Computed values

## gaseous Sn(NH2)3, name: triamidotin
binary-encounter-Bethe (BEB) theory on Hartree-Fock orbitals with an ωB97M-V threshold results
remark: this method missed its lab check
peak total electron-impact ionisation cross-section: 11.6 Å²

## gaseous ClNO2, name: nitryl chloride
binary-encounter-Bethe (BEB) theory on Hartree-Fock orbitals with an ωB97M-V threshold results
remark: this method missed its lab check
peak total electron-impact ionisation cross-section: 6.60 Å²

## gaseous AlH2(NHtBu), name: (tert-butylamido)dihydridoaluminium
binary-encounter-Bethe (BEB) theory on G0W0 levels//ωB97X-D3(BJ) results
remark: this method missed its lab check
peak total electron-impact ionisation cross-section: 18.1 Å²

## gaseous GeMeF2, name: difluoro(methyl)germanium
binary-encounter-Bethe (BEB) theory on G0W0 levels//ωB97X-D3(BJ) results
remark: this method missed its lab check
peak total electron-impact ionisation cross-section: 8.24 Å²

## gaseous SnCl(NMe2), name: chloro(dimethylamido)tin
binary-encounter-Bethe (BEB) theory on G0W0 levels//ωB97X-D3(BJ) results
remark: this method missed its lab check
peak total electron-impact ionisation cross-section: 16.5 Å²

## gaseous AlMe(NMe2)2, name: bis(dimethylamido)(methyl)aluminium
binary-encounter-Bethe (BEB) theory on Hartree-Fock orbitals with an ωB97M-V threshold results
remark: this method missed its lab check
peak total electron-impact ionisation cross-section: 21.4 Å²

## gaseous BMe2F, name: fluorodimethylborane
binary-encounter-Bethe (BEB) theory on Hartree-Fock orbitals with an ωB97M-V threshold results
remark: this method missed its lab check
peak total electron-impact ionisation cross-section: 8.22 Å²

## gaseous CFCl2, name: dichlorofluoromethyl radical
binary-encounter-Bethe (BEB) theory on G0W0 levels//ωB97X-D3(BJ) results
remark: this method missed its lab check
peak total electron-impact ionisation cross-section: 9.19 Å²

## gaseous Mg(allyl), name: (allyl)magnesium
binary-encounter-Bethe (BEB) theory on G0W0 levels//ωB97X-D3(BJ) results
remark: this method missed its lab check
peak total electron-impact ionisation cross-section: 12.0 Å²

## gaseous ZnMe(CH2SiMe3), name: methyl(trimethylsilylmethyl)zinc
binary-encounter-Bethe (BEB) theory on Hartree-Fock orbitals with an ωB97M-V threshold results
remark: this method missed its lab check
peak total electron-impact ionisation cross-section: 20.5 Å²

## gaseous CoCp(CO)(thf), name: carbonyl(cyclopentadienyl)(tetrahydrofuran)cobalt
binary-encounter-Bethe (BEB) theory on G0W0 levels//ωB97X-D3(BJ) results
remark: not checked against measurements; a ground state's spin is unsure
peak total electron-impact ionisation cross-section: 32.5 Å²
incident electron energy at maximum ionization cross section: 82 eV

## gaseous CoCl2(thf), name: dichloro(tetrahydrofuran)cobalt
binary-encounter-Bethe (BEB) theory on G0W0 levels//ωB97X-D3(BJ) results
remark: not checked against measurements
peak total electron-impact ionisation cross-section: 21.6 Å²
incident electron energy at maximum ionization cross section: 82 eV

## gaseous SnF2Br2, name: dibromodifluorotin
binary-encounter-Bethe (BEB) theory on Hartree-Fock orbitals with an ωB97M-V threshold results
remark: this method missed its lab check
peak total electron-impact ionisation cross-section: 11.4 Å²

## gaseous AlCl2(iPr-amd), name: dichloro(N,N'-diisopropylacetamidinato)aluminium
binary-encounter-Bethe (BEB) theory on Hartree-Fock orbitals with an ωB97M-V threshold results
remark: this method missed its lab check
peak total electron-impact ionisation cross-section: 31.6 Å²

## gaseous SiH2Me, name: dihydrido(methyl)silicon
binary-encounter-Bethe (BEB) theory on G0W0 levels//ωB97X-D3(BJ) results
remark: this method missed its lab check
peak total electron-impact ionisation cross-section: 7.77 Å²

## gaseous SeCl(OEt), name: chloro(ethoxo)selenium
binary-encounter-Bethe (BEB) theory on Hartree-Fock orbitals with an ωB97M-V threshold results
remark: this method missed its lab check
peak total electron-impact ionisation cross-section: 13.4 Å²

## gaseous Ni(CO)2(PF3), name: dicarbonyl(trifluorophosphine)nickel
binary-encounter-Bethe (BEB) theory on G0W0 levels//ωB97X-D3(BJ) results
remark: not checked against measurements
peak total electron-impact ionisation cross-section: 16.0 Å²
incident electron energy at maximum ionization cross section: 108 eV

## gaseous SeMe(tBu), name: (tert-butyl)(methyl)selenium
binary-encounter-Bethe (BEB) theory on G0W0 levels//ωB97X-D3(BJ) results
remark: this method missed its lab check
peak total electron-impact ionisation cross-section: 19.9 Å²

## gaseous ZnHPh, name: hydrido(phenyl)zinc
binary-encounter-Bethe (BEB) theory on G0W0 levels//ωB97X-D3(BJ) results
remark: this method missed its lab check
peak total electron-impact ionisation cross-section: 17.4 Å²

## gaseous Ga(CF3)2, name: bis(trifluoromethyl)gallium
binary-encounter-Bethe (BEB) theory on G0W0 levels//ωB97X-D3(BJ) results
remark: this method missed its lab check
peak total electron-impact ionisation cross-section: 13.1 Å²

## gaseous Ir(CO)(NO), name: carbonyl(nitrosyl)iridium
binary-encounter-Bethe (BEB) theory on G0W0 levels//ωB97X-D3(BJ) results
remark: not checked against measurements
peak total electron-impact ionisation cross-section: 13.2 Å²
incident electron energy at maximum ionization cross section: 81 eV

## gaseous Sn(NHMe)(NEtMe), name: (ethylmethylamido)(methylamido)tin
binary-encounter-Bethe (BEB) theory on G0W0 levels//ωB97X-D3(BJ) results
remark: this method missed its lab check
peak total electron-impact ionisation cross-section: 22.1 Å²

## gaseous SeCl, name: selenium monochloride
binary-encounter-Bethe (BEB) theory on Hartree-Fock orbitals with an ωB97M-V threshold results
remark: this method missed its lab check
peak total electron-impact ionisation cross-section: 7.18 Å²

## gaseous MnCp(CO)(PH3), name: carbonyl(cyclopentadienyl)(phosphine)manganese
binary-encounter-Bethe (BEB) theory on G0W0 levels//ωB97X-D3(BJ) results
remark: not checked against measurements; a ground state's spin is unsure
peak total electron-impact ionisation cross-section: 25.1 Å²
incident electron energy at maximum ionization cross section: 76 eV